compound	space group	method	remark	highest Γ-point phonon frequency [cm-1]
ordered Ga0.5Al0.5As	P3m1	PBE+D3	without LO-TO splitting	353